[DFT (PBE)] Co2Cu3Al5 in P4/mmm: magnetic moment = 0.07 Bohr magnetons per atom
[DFT (PBEsol)] Ti3Ta5C4 in P3m1, No. 156, under uniaxial strain of -1.5% in the [0001] direction, other dimensions fixed: average nearest-neighbour interatomic distance = 2.267 angstrom, shortest Ta–neighbor distance in the first coordination shell = 2.133 angstrom, maximum distance from Ta to its first-shell neighbors = 3.044 angstrom
[MACE-MPA-0+D3(BJ) (machine-learned potential)] Ti2N2ClBr in Pmm2, No. 25, biaxial ε∥ = +0.75%, (001) plane: lowest zone-center optical phonon frequency (negative if imaginary) = 82.83 cm⁻¹
[DFT (PBE)] Zn2CdGa2GeO8 in Cm, No. 8: lattice constant a = 17.72 angstrom, lattice constant b = 3.199 angstrom, unit cell dimension c = 5.804 angstrom, ρ_calc = 5.906 g/cc, average nearest-neighbour interatomic distance = 1.970 angstrom, conventional unit cell angle β = 94.52 deg
[PBE+D3(BJ)] W2Mo2S7Te in P3m1, No. 156, biaxial ε∥ = +1.5%, (0001) plane: mean atomic volume = 18.5 Å3/atom
[PET-OMAD-S (machine-learned potential)] NbSiC2 in P63mc, No. 186, pressurized to 4 GPa: mean atomic volume = 12.0 Å3/atom
[PBE+D3(BJ)] KYF2I2 in R3m, No. 160: lowest zone-center optical phonon frequency (negative if imaginary) = 31.49 cm⁻¹
[PET-MAD-S 1.6 (machine-learned potential)] Hf4ZrN5 in R-3m: mean atomic volume = 11.7 Å3/atom